Computed values

We ran r2SCAN meta-GGA on a (110) film of intermetallic Au$_3$In$_3$Sn$_2$ (about 10 Å thick ({110} on the underlying tetragonal axes)) and found that its work function Φ is 4.39 eV.